Simulation summary

Task: estimate the r2SCAN + defect scattering theory result for the O interstitial in cubic NiAl (Pm-3m, #221) (remark: not checked against measurements).
Answer: specific residual resistivity (dilute limit) 11.1 μΩ cm per at.%

Task: estimate the HSE06-D3(BJ)//r2SCAN+rVV10 result for the reaction Hf(OCH3)3* + Cl* → Hf vacancy + HfCl(OCH3)3(g) at a top Hf atom (originally bonded to 4 O and 3 Cl) on surface-chlorinated monoclinic HfO2(-111) (Cl coverage: 9.2 atoms/nm²) (1.31 nm² supercell) (remark: not checked against measurements; includes the strain of a crowded layer; may include a rearrangement of the surface).
Answer: etch product desorption energy 3.29 eV

Q: What does GGA-PBEsol give for W (Im-3m) (remark: not checked against measurements)?
A: The λ is 0.299, the transport electron-phonon coupling constant λtr is 0.292 and the ωln (log-averaged phonon frequency) is 19.3 meV.
Experiment gives it an electron–phonon coupling constant of 0.28 (bulk value).

Task: estimate the ωB97X-D3(BJ) result for gaseous HNC (name: hydrogen isocyanide).
Answer: N–C interatomic distance 1.164 Å, N–H interatomic distance 0.998 Å and C-N-H bond angle 180 degrees

Task: estimate the ωB97M-V//r2SCAN+rVV10 result for Si2Cl6 adsorbed on amorphous SiO2 with 4.1 OH per nm² (1.45 nm² cell) (remark: not checked against measurements; one patch of a glass that a learned potential made; the slab has a lower form).
Answer: E_ads of the molecule (negative = bound) -0.84 eV

Q: What does PBEsol ΔSCF on r2SCAN+rVV10 geometries give for a C atom (in C2H5S; bonded to 3 H and C) of the adsorbed product of the step OH* + EtSH → SEt* + H2O on hydroxylated bixbyite In2O3(111), with 3.4 bridging OH per nm² (coverage 0.56 per nm²) (remark: not checked against measurements; the product may have lower forms)?
A: The C 1s binding energy shift relative to C bonded to 3 H and C in gas-phase ethanethiol is -1.74 eV.

Q: What does ωB97X-D3(BJ) give for gaseous HfF(NMe2) (name: (dimethylamido)fluorohafnium)?
A: The ZPE is 2.278 eV.

Q: What does r²SCAN give for an O vacancy near the interface of amorphous SiO2 on amorphous InGaZnO4 (model 2) (0.5 Å into the amorphous InGaZnO4 from interface 1, total charge +2, reaction: H in the O vacancy + H on a nearby anion → the vacancy + H2) (remark: one path at one site in one model; the reactants have a lower arrangement; not checked against measurements)?
A: The energy barrier from the initial state to the transition state is 0.96 eV and the reaction energy is 0.16 eV.

Q: What does LAK on r2SCAN geometries give for an O atom (bonded to 1 In, 1 Ga and 2 Zn; 2.97 Å from the defect) at an O vacancy (charge 0; the missing O was bonded to 1 Ga and 3 Zn; nearest metals Zn at 1.4 Å, Ga at 1.6 Å, Zn at 2.0 Å, Zn at 2.0 Å and Ga at 3.1 Å) in amorphous In-Ga-Zn oxide (In:Ga:Zn = 1:3:2) (remark: such values missed their lab check; a learned potential made the glass)?
A: The ¹⁷O QCC (C_Q) is -2.69 MHz.

Task: estimate the GGA-PBEsol result for the band of the Si-H stretch of SiH3 bonded to Si (the lower in wavenumber of 2 such; one mode per cell) at the reacting site after the step SiH4(g) → SiH3* + H* (at an atom of a step's edge and the lower terrace's nearest (bare Si and bare C); with very narrow terraces) on otherwise H-covered 4H-SiC(000-1) with bilayer steps (2.6 nm² surface cell) (remark: not checked against measurements; the product may have lower forms).
Answer: IR intensity per cell from the dynamic dipole normal to the surface 42 km/mol

Task: estimate the LAK on r2SCAN geometries result for an O atom (neighbours In at 2.11 Å (which has 5 O), In at 2.17 Å (4 O), In at 2.18 Å (6 O), In at 2.29 Å (6 O); 3.33 Å from the defect) at an O vacancy (charge +1; the missing O was bonded to 2 In and 1 Ga; nearest metals In at 1.8 Å, In at 2.1 Å, Ga at 2.6 Å, Ga at 3.2 Å and Ga at 3.4 Å) in amorphous InGaO_x (In/Ga = 2/1) (remark: not checked against measurements; a learned potential made the glass; this form is never the stable one in HSE06).
Answer: contact hyperfine parameter for O-17 -34.1 MHz, smallest-magnitude ¹⁷O A-tensor principal component -26.3 MHz, intermediate-magnitude principal value of the ¹⁷O hyperfine tensor -26.5 MHz and ¹⁷O hyperfine principal value (largest in magnitude) -49.5 MHz

Task: estimate the RPBE//rev-vdW-DF2 result for CHC on the Si-terminated (111) surface of C54-phase TiSi2 (remark: the same calculation in rev-vdW-DF2 missed its lab check).
Answer: formation energy relative to CH4(g) and H2(g) 3.68 eV

Task: estimate the rev-vdW-DF2 on r2SCAN+rVV10 geometries result for the reaction Si-C + H2O → Si-OH + H-C of one molecule with one Si-C bond in hydrogenated amorphous silicon carbonitride (SiCN:H) with 21% H (modelled as Si46N32C26H28) (at one 1.92 Å bond picked for a low transition state, with the attacked Si bonded to 2 N and 2 C, and the leaving C to 1 H and 3 Si at angles of 84°, 111° and 113° to the bond) (remark: barely checked against measurements; the glass is a bond-switching model; other bonds change too; this glass's gap and easiest reactions may be those of defects; probably about 0.2 eV too low, to judge by coupled cluster on molecules; the highest of 2 saddles; a higher saddle may lie on the way).
Answer: Ea (from the molecule's lowest state next to the bond) 0.49 eV

Q: What does r²SCAN give for an In atom (bonded to 6 O; 3.96 Å from the defect) at an O vacancy (charge +2; the missing O was bonded to 2 In and 2 Ga; nearest metals Ga at 2.0 Å, In at 2.4 Å, In at 3.0 Å, Ga at 3.1 Å and In at 3.3 Å) in amorphous InGaO_x (In/Ga = 1/5) (remark: not checked against measurements; a learned potential made the glass; includes a lasting rearrangement of the glass; without the cell's charged background, about 0.2 eV higher per unit of positive charge; with the core hole its sign may differ)?
A: The initial-state ΔBE(In 1s) vs. the In mean in the defect-free film is -0.21 eV and the ΔEB(In 1s, initial state) with respect to the same site in the defect-free cell is 0.11 eV.

Q: What does B2GP-PLYP-D3(BJ)//ωB97X-D3(BJ) give for the process NbCl5(NH3)(g) + e⁻ → NbCl4(NH3)(g) + Cl⁺(g) + 2e⁻ (remark: not checked against measurements)?
A: The 0 K thermochemical threshold energy is 15.98 eV.

Q: What does transition-state theory on optB88-vdW//r2SCAN+rVV10 give for MoOCl4 adsorbed on a full inhibitor layer of aniline (bound by aniline + OH* → C6H6N* + H2O; 4.5 per nm²) on a-Al2O3 with a surface OH coverage of 7.2 per nm² (surface cell area 1.11 nm²) (remark: not checked against measurements; one patch of a glass that a learned potential made; the adsorbed precursor is ionized, so this holds only at about one per cell; the slab has a lower form; with estimated vibrations)?
A: The molecular desorption activation energy from the local Arrhenius slope at 400 °C is 0.75 eV, the log10 of the molecular desorption rate constant in s⁻¹ at 250 °C is 9.0, the log10 of the molecular desorption rate constant in s⁻¹ at 400 °C is 10.7 and the log10 of the molecular desorption rate constant in s⁻¹ at 550 °C is 11.7.